Simulation summary

compound	case	functional	remark	result
O adatom on the stepped Ir(211) surface	1.4 O atoms/nm², most stable site	rev-vdW-DF2	-	largest displacement of a host atom 0.13 Å; strain energy of the host lattice 0.25 eV
SiH₃SiH₂* on Si-precovered Ru(101̄5), 5.9 Si nm⁻²	1.35 nm² cell	rev-vdW-DF2	an adsorbate has partly split	shortest bond from adsorbate Si to surface Ru 2.33 Å; shortest bond from adsorbate H to surface Ru 1.70 Å; longest Si-H bond length within the adsorbate 1.80 Å; Si-Si bond length within the adsorbate 2.93 Å
Ga₂O₃ in the amorphous phase	O atom (bonded to 3 Ga; 3.08 Å from the defect) (the lower in shift of 2 such) at an O vacancy holding one H (charge +1; as H on metal; the missing O was bonded to 3 Ga; nearest metals Ga at 1.6 Å, Ga at 2.8 Å, Ga at 3.0 Å, Ga at 3.1 Å and Ga at 3.3 Å)	r²SCAN	not checked against measurements; a learned potential made the glass; without the cell's charged background, about 0.2 eV higher per unit of positive charge; with the core hole its sign may differ	initial-state O 1s binding-energy shift (relative to its element's mean in the defect-free film) 0.20 eV; initial-state O 1s binding-energy shift (relative to the same atom without the defect) 0.12 eV
otherwise H-covered Si(001)-2×1, with its top layer of Ge	reaction Ga(C2H5)2* → GaH(C2H5)* + C2H4(g) (β-hydride elimination; the group's β H atom goes to the Ga atom that bore the alkyl) at the two atoms of one dimer (Ge-Ga(C2H5)2 and Ge-H), 2.36 nm² cell	r²SCAN+rVV10	not checked against measurements	activation barrier 1.30 eV; reverse barrier (from the adsorbed products) 0.43 eV; overall barrier (largest rise from any state to a later one, desorption included) 1.48 eV